First-principles data

formula & space group & theory & formation energy [eV atom⁻¹] & experiment \\
\hline
Rb2HgAsI6 & Fm-3m, no. 225 & r2SCAN+rVV10 & -0.79 & - \\
Ac2Hg5 & Cmcm & DFT (r2SCAN) & -0.50 & - \\
stannic sulfide & Fd-3m, no. 227 & DFT (r2SCAN) & -0.49 & SnS2 (berndtite, P-3m1): formation enthalpy = -40 kcal/mol \\
Mn4PdS8 & C2/m, no. 12 & DFT (r2SCAN) & -0.75 & - \\
CaZrTi2O7 & P-1 & hybrid DFT (HSE06) & -3.36 & CaZrTi2O7 (zirconolite, C2/c): formation enthalpy = -3713.8 kJ/mol (298.15 K, oxide melt solution calorimetry) \\
BT4 & Pmmn, no. 59 & DFT (r2SCAN) & -3.37 & - \\
Al2CS & Pna21 & r2SCAN+rVV10 & -0.73 & - \\
Ca6AlCr3Si6O24 & C2/c, no. 15 & r2SCAN+U & -3.21 & - \\
spinel cobalt(II) chromite & - & r2SCANh & -2.28 & formation enthalpy = -1432.2 kJ/mol (spinel, 298 K) \\
ordered K0.5Na1.5HfO3 & P63/mcm, no. 193 & DFT (r2SCAN) & -2.73 & - \\
Zr3SiO8 & I-42m, no. 121 & DFT (r2SCAN) & -3.54 & - \\
tungsten digermanide & P6222, no. 180 & DFT (r2SCAN) & 0.22 & - \\
ZnIn2Se2S2 & P-42m, no. 111 & r2SCAN+rVV10 & -0.77 & - \\
TaNbW & Fmm2, no. 42 & DFT (r2SCAN) & -0.03 & - \\
La3Pd4Zn4 & Immm & DFT (r2SCAN) & -0.72 & - \\
TbPd2Cu3 & P6/mmm & DFT (r2SCAN) & -0.47 & - \\